{"compound": "NbAl3", "space_group": "I4/mmm", "system": "He trapped at a vacancy of Nb, He next to 12 Al", "method": "r2SCAN meta-GGA", "remark": "not checked against measurements", "ZPE-uncorrected E_bind(He_i–vacancy) with attraction taken as positive [eV]": 2.89, "E_bind(He_i–vacancy) incl. ZPE (attraction positive) [eV]": 2.92}